Computed values

Formula  Space group  System  Functional  Remark  Density of electronic states g(E) within roughly 0.4 eV on either side of the Fermi level [states/eV per atom]
Ga1 In2 Te3  Immm  neutral V_Te defect (site 1 of 2), calculated in a cell of 30 atoms  DFT (PBE)  -  0.452
Ga1 Pd2  Pnma  -  DFT (PBE)  -  0.387
C2 Ge1 Si2 Sn1  P3m1  As_Sn defect (site 1 of 2), x_As = 25%  r2SCAN meta-GGA  -  0.123
Cr2 N5 Ti3  C2/m  -  LAK  doubtful: the k-mesh, or the interpolation on it, may be too coarse  0.330
Mo1 N2 W1  P3m1  neutral B_i defect, calculated in a cell of 32 atoms  r2SCAN meta-GGA  -  0.378
Nb1 S1 Se1  P-6m2  neutral S_Se defect, calculated in a cell of 24 atoms  GFN1-xTB (tight binding)  -  1.036
C2 Mo1 Si1  P63mc  -  DFT-LDA  -  0.511
Cs1 Ga1 O6 Re2  P4/mmm  Sb_Re defect, on 1 of 6 sublattice sites  DFT (PBE)  -  0.395